Computed values

Ce1 O5 V2 in Cmcm, (011) facet
functional: DFT (r2SCAN)
vacuum work function: 4.41 eV